Calculations on an unsupported 6-cation-layer Hf0.5Zr0.5O2 (010) slab cleaved from the antipolar Pbca phase (Miller indices referred to a 10.0 × 5.2 × 5.1 Å cell, alternating Hf and Zr planes, under +3% biaxial strain, clean surfaces) with r2SCAN+rVV10 (remark: not checked against measurements) yield an energy of the equally strained crystal that it was cut from relative to the bulk monoclinic (P21/c) phase without strain of 99.4 meV per cation.

Calculations on a vacuum-separated ZrO2 (010) slab containing 6 cation planes and constructed from the non-centrosymmetric orthorhombic structure (space group Pca2_1) (polarization axis c, +3% applied biaxial strain, adsorbate-free) with r2SCAN on r2SCAN+rVV10 geometries (remark: not checked against measurements) yield an energy of the equally strained crystal that it was cut from relative to the bulk monoclinic (P21/c) phase without strain of 103.4 meV per cation.

Calculations on a free-standing (101) film of 5 cation layers cut from tetragonal (P42/nmc) HfO2 (indexed on a 3.6 × 3.6 × 5.2 Å cell, at +1.5% biaxial strain, bare) with r2SCAN on r2SCAN+rVV10 geometries (remark: not checked against measurements) yield an energy of the equally strained crystal that it was cut from relative to the bulk monoclinic (P21/c) phase without strain of 153.5 meV per cation.